NaAg2BiBr6 (space group R3), neutral H_i, pure-element reservoirs, 30-atom supercell / MACE-MPA-0 (machine-learned potential) / defect formation energy 1.2 eV